First-principles data

| Crystal | Case | Functional | Remark | log₁₀ of the uptake-rate ratio of TiN(100) to Si3N4 at 150 °C | log₁₀ of the uptake-rate ratio of TiN(100) to Si3N4 at 250 °C |
|---|---|---|---|---|---|
| uncovered TiN(100) vs. amorphous Si3N4 functionalized with NH2 at 4.3/nm² and NH at 4.3/nm² | initial uptake of RuO4 after the inhibitor N,N-dimethylaniline (100 Pa; a full layer wherever it stays), precursor at 10 Pa | transition-state theory on optB88-vdW//r2SCAN+rVV10 (no better than guessing on published processes) | r2SCAN+rVV10 missed its lab check on sticking probabilities; first steps on ideal surfaces, not a film's selectivity; one patch of a glass that a learned potential made; the slab has a lower form; this approach missed its lab check on selectivity | 7.9 | 7.3 |